Calculated properties

Si3GeSn2 (space group I-4m2), +3% biaxial strain in the (001) plane by DFT (r2SCAN) → mean atomic volume 26.1 Å³/atom
Ge2MoSiO6 (space group R3, #146) by rVV10 → mean atomic volume 13.7 Å³/atom
FeCuZn6 (space group P4/mmm, #123) by hybrid DFT (HSE06) (remark: not the ground state) → mean atomic volume 13.9 Å³/atom
Zr6AgGa (space group Pm-3, #200) by DFT (PBEsol) → mean atomic volume 20.2 Å³/atom